With DFT-PBE, we obtain for ScFe3Co8Ga4 (space group R-3m) a largest atomic spin magnetic moment of 2.770 μB.
With PET-OMat-S (machine-learned potential), we obtain for NiCoB2 (space group Pmn21) a compression modulus of 277 GPa.